Crystal, Space group, System, Functional, Remark, Formation energy [eV]
Ca₄MgSn₃, "C2/c, No. 15", "neutral Mg vacancy defect, 32-atom cell, chemical potentials of the pure elements", PET-OMAD-S (machine-learned potential), -, 1.70
BLaPtRh₂, "P4/mmm, No. 123", "neutral Pt vacancy defect, 30-atom cell, chemical potentials of the pure elements", optB88-vdW, doubtful: it includes the strain energy of another functional's geometry, 0.93
AlNi₇, "Fm3̄m, No. 225", "neutral B interstitial, 32-atom supercell, Al-rich conditions", optPBE-vdW, doubtful: it includes the strain energy of another functional's geometry, 1.03
HfRhPdSn, F-43m, "neutral Rh vacancy, 32-atom cell, from the pure elements", GGA-PBEsol, -, 1.45